Calculated properties

K5AuP2 (No. 194); r²SCAN+rVV10; calculated least direct gap with spin-orbit coupling: 0.84 eV
KAcTe2 (No. 194); r²SCAN+rVV10; calculated least direct gap with spin-orbit coupling: 2.19 eV
La2BiO5 (No. 5); DFT-r2SCAN; calculated least direct gap with spin-orbit coupling: 1.62 eV
NaAcCr2O8 (I-4m2); DFT-r2SCAN; calculated least direct gap with spin-orbit coupling: 2.74 eV
Y2H2IBr3 (No. 156); r²SCAN+rVV10; calculated least direct gap with spin-orbit coupling: 3.27 eV
Rb3Pa3UN8 (No. 166); DFT-r2SCAN; calculated least direct gap with spin-orbit coupling: 1.37 eV
BaPb3I8 (R-3m); r²SCAN+rVV10; calculated least direct gap with spin-orbit coupling: 1.79 eV
Cs5S2I (No. 140); r²SCAN+rVV10; calculated least direct gap with spin-orbit coupling: 2.17 eV
PbYSbI2 (No. 156); r²SCAN+rVV10; calculated least direct gap with spin-orbit coupling: 1.44 eV
Tl5YTe4 (No. 12); r²SCAN+rVV10; calculated least direct gap with spin-orbit coupling: 0.69 eV
Cs3Bi2P3S12 (No. 14); r²SCAN+rVV10; calculated least direct gap with spin-orbit coupling: 1.87 eV
Cs2K3TlCl6 (No. 12); r²SCAN+rVV10; calculated least direct gap with spin-orbit coupling: 4.30 eV
pseudo-scheelite CsReO4; DFT-r2SCAN; calculated least direct gap with spin-orbit coupling: 4.94 eV
Cs2CaPuO6 (No. 225); DFT-r2SCAN; calculated least direct gap with spin-orbit coupling: 0.30 eV
Rb3K2TlBr6 (No. 12); r²SCAN+rVV10; calculated least direct gap with spin-orbit coupling: 3.92 eV
TlCuTiSe3 (No. 11); DFT-r2SCAN; calculated least direct gap with spin-orbit coupling: 0.37 eV